Computed values

Compound  Symmetry  System  Theory  Remark  Result
amorphous Ga-Zn-O with Ga:Zn = 1:2  -  Ga atom (bonded to 4 O; 3.64 Å from the defect) at interstitial H (charge +1; as a hydroxyl; nearest metals Zn at 2.5 Å, Ga at 2.5 Å, Zn at 2.6 Å, Zn at 2.9 Å and Zn at 3.1 Å)  r2SCAN  such values missed their lab check; a learned potential made the glass  quadrupole coupling C_Q of ⁷¹Ga -9.4 MHz; field-gradient asymmetry η 0.71
hydroxylated monoclinic HfO2(-111), with 2.3 terminal OH, 2.3 bridging OH and 2.3 H2O per nm²  -  C atom (bonded to 3 H and C; C-C 1.49 Å) of intact adsorbed acetylacetone (enol), coverage 0.76 per nm²  PBEsol ΔSCF on r2SCAN+rVV10 geometries  its lab check passed, but had no case like this; at best metastable, as a reacted form is lower  core-level C 1s binding energy (from the vacuum level of the adsorbate-free surface, calibrated to one measured line) 290.29 eV
3C-SiC  F-43m  Pt on Si's site, in its lowest form at each charge  HSE06  the spin is unsure; not checked against measurements  change in formation energy at a hydrostatic volume change of -1.5% (charge 0) 144 meV; change in formation energy at a hydrostatic volume change of +1.5% (charge 0) -139 meV; change in formation energy at -2% biaxial strain in the (001) plane in the most favourable orientation (charge 0) 167 meV; change in formation energy at +2% biaxial strain in the (001) plane in the most favourable orientation (charge 0) -396 meV; change in formation energy at -1% strain under uniaxial stress along [110] in the most favourable orientation (charge 0) 36 meV; change in formation energy at +1% strain under uniaxial stress along [110] in the most favourable orientation (charge 0) -107 meV
amorphous Ga-Zn-O with Ga:Zn = 1:5  -  O atom (bonded to 1 Ga and 2 Zn; 2.68 Å from the defect) at interstitial H (charge -1; as a hydroxyl; nearest metals Zn at 2.4 Å, Zn at 2.4 Å, Zn at 2.5 Å, Ga at 2.6 Å and Zn at 2.8 Å)  r2SCAN  not checked against measurements; a learned potential made the glass; metals trap two of the electrons, and in HSE06 such forms are almost never as stable as charge +1; without the cell's charged background, about 0.2 eV higher per unit of positive charge; with the core hole its sign may differ  initial-state O 1s binding-energy shift (relative to its element's mean in the defect-free film) -0.47 eV; initial-state O 1s binding-energy shift (relative to the same atom without the defect) -0.33 eV
ordered Hf0.5Zr0.5O2  Pc  H_i-Ta_Hf pair, polar orthorhombic phase, Hf and Zr in alternate (001) planes, charge -1, spin 1/2, about C1 symmetry, nucleus: Zr with 7 O at 2.03 to 2.27 Å, 3.42 Å from the atom with the most spin  PBEsol on HSE06 geometries  hardly checked against measurements for such a metal; the isotropic part is numerically unsure by about 3 MHz; the isotropic part lacks core polarization  isotropic ⁹¹Zr hyperfine coupling a -7.54 MHz
β-Si3N4(0001) with 6.0 NH2/nm² and 6.0 NH/nm²  -  loss peak (mostly the C-C stretch of CH3 bonded to C) in the infrared difference spectrum (after less before, reacting groups only, field normal to the surface, 20 cm-1 line width) of the step N-Hf(NH2)(NEtMe)2* + NH3 → N-Hf(NH2)2(NEtMe)* + HNEtMe (earlier: Hf(NEtMe)4 binds at N-H and loses NEtMe as HNEtMe, then NH3 replaces the grafted group's NEtMe with NH2, releasing HNEtMe), cell area 1.5 nm²  r2SCAN+rVV10  such values missed their lab check in r2SCAN+rVV10; the product may have lower forms  harmonic wavenumber 1064 cm-1
hydroxylated wurtzite ZnO(0001) with 5.6×10¹⁴ cm⁻² bridging OH groups  -  reaction O-ZnEt* + O → O-ZnO* + Et (ligand's substitution by a radical; following O-H* + ZnEt2 → O-ZnEt* + C2H6; the grafted Zn is bonded to one O and one OH of the surface), 1.08 nm² surface cell  rev-vdW-DF2//r2SCAN+rVV10  not checked against measurements; charge probably enters the slab's conduction band, so it's sensitive to the k-mesh and method; its electronic state is in doubt; the polar slab has an unscreened field; the surface has already gained unpaired spins  adsorption energy before reaction (negative if bound) -2.27 eV
luzonite Ga0.75Al0.25As  P-43m  Ni_Ga, ordered structure, atoms exchanged with the bulk elements  HSE06  a hybrid suits this metal reservoir poorly; not checked against measurements  formation energy with Fermi level in mid gap 1.06 eV; most stable charge with Fermi level in mid gap -1 e; formation energy with Fermi level at valence band top (charge 0) 1.70 eV; formation energy with Fermi level at valence band top (charge -1) 1.90 eV; formation energy with Fermi level at valence band top (charge -2) 3.35 eV
product adduct Sc(N(CH3)2)2(HCOO)···HN(CH3)2 of the gas-phase protolysis of Sc(N(CH3)2)3 by HCOOH  -  multiplicity: singlet  r2SCAN-D4//ωB97X-D3(BJ)  not checked against measurements  enthalpy at 298 K relative to the separated reactants -269.7 kJ/mol
scission of surface-bound Al(CH3)Cl2 into surface-bound AlCl2 and CH3 on the Al/Ru termination of RuAl(110)  -  -  optB88-vdW//rev-vdW-DF2  this method puts whole depositions too far uphill  reaction energy (each species adsorbed separately) 0.17 eV
isolated slab of 7 cation layers cleaved from bulk α-Al2O3 (corundum, R-3c) along the (0001) plane  -  2×2 periodicity, unpassivated, In substituted for Al at 1 per 78 Å² cell in cation layer 2 from the surface, orientation indexed to a = 4.8 Å, b = 4.8 Å, c = 13.0 Å  r2SCAN+rVV10  not checked against measurements  solution energy (taking up bixbyite In2O3 and giving off corundum) 1.242 eV per In; change on doping in the vacuum-level step (face near the dopants minus far face) -0.11 eV
SiH3SiH2 adsorbed on Si-terminated Mo3Si(110) precovered with 14.8 F per nm²  -  1.35 nm² cell  rev-vdW-DF2  this method missed its lab check on clean surfaces; the surface itself rearranges; the layer rearranges into a higher form than its reference, and a lower one may exist; an adsorbate has partly split; the layer has a lower arrangement that the search missed; may include a further rebuilding of the surface  change in adsorption energy from the clean surface (positive if weaker) 1.81 eV
gas-phase dissociation NbF4(NHtBu) → NbF3(NHtBu) + F  -  -  B2GP-PLYP-D3(BJ)//ωB97X-D3(BJ)  not checked against measurements  bond dissociation energy at 0 K 5.28 eV
AlN(0001) that is otherwise H-covered  -  reaction B(C2H5)3(g) + NH2* → NH(B(C2H5)2)* + C2H6(g) (exchange with a surface group; the two bonds swap partners) at a surface Al atom, H on three top atoms in four, a neighbouring Al bears H, 1.00 nm² cell  r2SCAN+rVV10  its k-points omit Γ, so the gap may be too wide; the surface rearranged as it relaxed  lowest unoccupied level of the slab (after the step, with any gaseous product gone, relative to vacuum) -3.19 eV
Ta2 supported on H-capped Si(111), with a single H atom per top-layer Si atom  -  minimum-energy geometry found, adsorbate–surface reaction allowed  HSE06+D3(BJ)//r2SCAN+rVV10  the same calculation in r2SCAN+rVV10 missed its lab check; it reacts with the surface, and a lower structure may well be missing  binding energy per atom against isolated adatoms (positive if bound) 0.66 eV
Co  P63/mmc  F at a vacancy trap site, FM, F coordinated by 9 Co  RPBE  not checked against measurements  binding energy of interstitial F to the vacancy (positive if they attract, without zero-point energy) 2.70 eV; binding energy of interstitial F to the vacancy (positive if they attract, with zero-point energy) 2.73 eV
Rh-Al compound RhAl  Pm-3m  vacancy-assisted niobium migration, replacing rhodium, with a rhodium-site vacancy as its partner  PBEsol on r2SCAN geometries  -  magnetic moment of Nb (in the lowest state) 0 μB
the reaction Rh(CH2CHCHCH2)(Cp)* → Rh(Cp)* + CH2CHCHCH2* on Rh(111) precovered with 10.2 O per nm²  -  1.57 nm² cell  harmonic transition-state theory on rev-vdW-DF2  this method missed its lab check on clean surfaces' barriers; an adsorbate's ring lies on the surface, and has nearly left its metal; DFT didn't follow the whole path; may be too fast, as any rise to the separated fragments isn't counted  log10 of the forward rate constant in s⁻¹ (200 °C) 3.1; log10 of the forward rate constant in s⁻¹ (300 °C) 5.3; log10 of the forward rate constant in s⁻¹ (400 °C) 6.9
palladium interstitial in amorphous TiSi  -  seeded in the largest open-volume sites and relaxed, site-averaged  RPBE on r2SCAN geometries  not checked against measurements; a learned potential made the glass  solution energy (against bulk Pd) -0.67 eV
ordered In0.25Al0.75As  P-43m  W_i, chemically ordered alloy  DD-RSH-CAM  a lower state may be missing; spin-orbit coupling matters here, and is left out; less sure for a partly filled d or f shell; this method missed its lab check  transition level above valence band (+2/+1) 0.68 eV; transition level below conduction band (+2/+1) 1.58 eV; transition level above valence band (+1/0) 1.18 eV; transition level below conduction band (+1/0) 1.07 eV
atomic Cl adsorbed on Ru/Si-terminated CsCl-type RuSi(110) precovered with 14.4 Si per nm²  -  surface cell area 0.97 nm²  optB88-vdW//rev-vdW-DF2  the same calculation in rev-vdW-DF2 missed its lab check on clean surfaces; the surface itself rearranges  adsorption energy (negative if bound) -3.51 eV; change in adsorption energy from the clean surface (positive if weaker) -0.52 eV
hydroxylated α-Al2O3(1-102) surface with 4.1 terminal and 4.1 bridging OH groups per nm²  -  surface O atom (bonded to H and Al, and to Si of the adsorbate; donating an H bond to Cl; 0.2 Å above the adsorbate-free surface's top heavy atom) beside reacted SiH2Cl2 (split into ClH2Si (on O) and Cl (on Al)), surface coverage 0.82 nm⁻²  PBEsol ΔSCF on r2SCAN+rVV10 geometries  its lab check passed, but had no case like this; other products may be lower  core-level O 1s binding energy (from the vacuum level of the adsorbate-free surface, calibrated to one measured line) 538.48 eV; core-level O 1s binding-energy shift (relative to the substrate's own line) 2.62 eV
substitutional W on the Ni site in amorphous Ni50Zr50  -  site-averaged  RPBE on r2SCAN geometries  the same calculation in r2SCAN missed its lab check; a learned potential made the glass; only 1 site gave a value; sites were chosen for an easy hop of the host's atom  activation energy of the vacancy hop relative to Ni's own (barrier difference less binding) 0.27 eV
amorphous mixed oxide of indium, gallium and zinc in the atomic proportions 1:1:2  -  Zn atom (bonded to 4 O at 1.95 to 2.07 Å), no defects, quench #8  r2SCAN with semicore states  such values missed their lab check; a learned potential made the glass  quadrupole coupling C_Q of ⁶⁷Zn -22.5 MHz
ordered Mg0.125Zn0.875Se  F-43m  Mo_Mg, chemically ordered alloy  HSE06  -  highest stable charge 2 e; lowest stable charge 0.00 e
clean 2×1-reconstructed Si0.75Ge0.25(001) surface  -  band of the scissor of PH2 bonded to Si (one mode per cell) at the reacting site after the step PH3(g) → PH2* + H* (at the two atoms of one dimer (bare Si and bare Si)), cell area 2.4 nm²  r2SCAN+rVV10  not checked against measurements; the product may have lower forms  infrared intensity (per cell, field normal to the surface) 2.5 km/mol
Si0.5Ge0.5(100) with every Si–Ge dimer saturated by OH (on Si) and H (on Ge), adjacent dimers in a row oppositely oriented  -  B atom (bonded to 3 F, and to O of the surface) of intact adsorbed BF3, surface coverage 0.82 nm⁻²  r2SCAN on r2SCAN+rVV10 geometries  one random arrangement of the alloy  Bader charge of B (ground state) 2.46 e; Bader charge of B (with the core hole, counting its charge) 2.33 e; adsorbate's gain of Bader electrons with the core hole (which overstates the charge transfer) 0.41
Ir(CH2CHCH2)(CO)3* + O* → Ir(CH2CHCH)(CO)3* + OH* step on the (100) surface of Ir  -  -  optB88-vdW//rev-vdW-DF2  the same calculation in rev-vdW-DF2 missed its lab check  activation barrier from the separately adsorbed reactants 1.29 eV
wurtzite-type ZnO containing Zr at 4.17% of cation sites and charge-balancing cation vacancies at 4.17% of cation sites  -  0 GPa, one Zn44Zr2O48 quasirandom supercell, spatially uniform +P to −P switching through P6_3/mmc  r2SCAN  the same calculation in r2SCAN+rVV10 missed its lab check; real films switch at far lower fields  intrinsic coercive field from the path's steepest slope (forward) 13.3 MV/cm; intrinsic coercive field from the path's steepest slope (backward) 12.8 MV/cm
hydroxyl-terminated hexagonal La2O3(0001) with a surface OH density of 10.0 nm⁻²  -  F atom (bonded to Mo, and to La of the surface; accepting 2 H bonds from O) of intact adsorbed MoF6, surface coverage 0.83 nm⁻²  HSE06 ΔSCF on r2SCAN+rVV10 geometries  not checked against measurements; one of several forms of this termination; the surface is metastable, as it has a lower form; a bond of the surface opens; a little less sure, as it converged slowly  core-level F 1s binding-energy shift (relative to F bonded to Mo in gaseous MoF6) -4.87 eV
product complex of the gas-phase protolysis Nb((CH3)3CN)(N(CH3)2)3 + N2H4 → Nb((CH3)3CN)(N(CH3)2)2(NH2NH) + HN(CH3)2  -  multiplicity: singlet  PBE0-D3(BJ)//ωB97X-D3(BJ)  not checked against measurements  enthalpy at 298 K relative to the separated reactants -56.2 kJ/mol
germanium vacancy near the interface of HfO2/SiO2 on Si0.75Ge0.25(001) coherently strained to Si  -  site 4.5 Å inside Si0.75Ge0.25 from interface 4, where the lower (001) face of Si0.75Ge0.25 meets SiO2, with 1 Ge and 3 Si nearest neighbours  HSE06  one site in one model; a nearby site is lower; a lower state of another sort isn't counted; not converged with the cell's size; this method missed its lab check  vertical level above valence band of Si0.75Ge0.25 (charge +1 to 0) 0.30 eV; relaxation energy after the vertical transition (charge +1 to 0) 0.18 eV; mass-weighted displacement ΔQ between the charge states (+1/0) 7.6 amu^½ Å